- CaHg4F10 [I4/m]: DFT-r2SCAN hole mass (in the ab plane) 10 m_e, hole mass (along c) 8.9 m_e
- AcAlNpO6 [P312, trigonal]: DFT-r2SCAN hole mass (along c) 8.0 m_e
- ordered SrTe0.75Se0.25 [P2/c, monoclinic]: r2SCAN+rVV10 hole mass (at 9° from the normal to the ab plane) 0.63 m_e, hole mass (along b) 0.75 m_e, hole mass (at 9° from a) 0.79 m_e
- K2Mg2SbAs [P4mm]: r2SCAN+rVV10 hole mass (in the ab plane) 0.44 m_e, hole mass (along c) 31 m_e
- CaIn2Si2O8 [P21/c, monoclinic]: DFT-r2SCAN hole mass (at 5° from the normal to the bc plane) 3.7 m_e, hole mass (at 5° from c) 6.4 m_e, hole mass (along b) 46 m_e
- Tl(H2S)(SH) [P-1, triclinic]: r2SCAN+rVV10 hole mass (at 9° from [111]) 0.84 m_e, hole mass (at 22° from the normal to the bc plane) 1.4 m_e, hole mass (at 17° from [11−1]) 3.5 m_e
- C2H16N4O18P2U2 [P-1]: r2SCAN+rVV10 hole mass (at 6° from a) 5.6 m_e, hole mass (at 12° from the normal to the ac plane) 19 m_e
- ZnScInF6 [P312, trigonal]: DFT-r2SCAN hole mass (in the ab plane) 2.4 m_e, hole mass (along c) 1.9 m_e
- PdBr4Cl [P-1, triclinic]: r2SCAN+rVV10 hole mass (at 18° from [110]) 5.7 m_e, hole mass (at 9° from [1−10]) 14 m_e, hole mass (at 19° from the normal to the ab plane) 19 m_e
- Cs2ZrTe3O12 [R-3m]: DFT-r2SCAN hole mass (in the ab plane) 6.0 m_e, hole mass (along c) 1.4 m_e
- C10H8N2O8Se2V2 [P-1, triclinic]: r2SCAN+rVV10 hole mass (at 6° from a) 14 m_e
- C12H10Cl2CuN2O5 [P-1, triclinic]: r2SCAN+rVV10 hole mass (at 14° from b) 44 m_e
- YCrGeO5 [Pbam]: r2SCAN+U hole mass (along c) 8.3 m_e, hole mass (along b) 8.8 m_e, hole mass (along a) 17 m_e
- SrAg2TeSe [P3m1]: r2SCAN+rVV10 hole mass (in the ab plane) 0.44 m_e, hole mass (along c) 1.2 m_e
- Ba3CuPtO6 [C2/c, monoclinic]: DFT-r2SCAN hole mass (along [101]) 1.7 m_e, hole mass (at 18° from [10−1]) 12 m_e, hole mass (along b) 18 m_e
- CsK2TlI4 [P2/m, monoclinic]: r2SCAN+rVV10 hole mass (at 4° from the normal to the ab plane) 1.5 m_e, hole mass (along b) 3.9 m_e, hole mass (at 4° from a) 7.9 m_e
- LiPF6 [R-3]: DFT-r2SCAN hole mass (in the ab plane) 27 m_e, hole mass (along c) 28 m_e
- K2CaAs2O7 [P21/c]: DFT-r2SCAN hole mass (at 5° from the normal to the bc plane) 7.8 m_e, hole mass (along b) 8.9 m_e, hole mass (at 5° from c) 23 m_e
- C3H10I3NO3Pb [C2]: r2SCAN+rVV10 hole mass (along b) 0.38 m_e, hole mass (along c) 1.3 m_e
- C20H30Br2Th [Fmm2]: r2SCAN+rVV10 hole mass (along b) 3.6 m_e, hole mass (along a) 4.1 m_e
- CuZnP2O7 [P-1]: DFT-r2SCAN hole mass (at 4° from c) 4.1 m_e, hole mass (at 8° from [1−10]) 10 m_e, hole mass (at 11° from [110]) 25 m_e
- Sr2V3O8 [C2/m, monoclinic]: r2SCAN+U hole mass (along b) 3.7 m_e, hole mass (at 32° from c) 14 m_e, hole mass (at 32° from the normal to the bc plane) 30 m_e
- Ca2AgIrO6 [P1, triclinic]: DFT-r2SCAN hole mass (at 8° from b) 1.4 m_e, hole mass (at 17° from a) 5.2 m_e, hole mass (at 16° from the normal to the ab plane) 7.3 m_e
- Cs2KUTe4 [P2/m]: r2SCAN+rVV10 hole mass (at 8° from c) 0.90 m_e, hole mass (along b) 1.1 m_e, hole mass (at 8° from the normal to the bc plane) 2.1 m_e